[LAK on r2SCAN geometries] amorphous InGaZnO4 (a-InGaZnO4), O atom (bonded to 2 In and 1 Ga; 3.59 Å from the defect) at interstitial H (charge -1; as H on metal; nearest metals Ga at 1.8 Å, In at 1.9 Å, Ga at 2.7 Å, Zn at 3.0 Å and In at 3.1 Å) (remark: such values missed their lab check; a learned potential made the glass; usually not the lowest form at this charge): quadrupole coupling C_Q of ¹⁷O = 5.64 MHz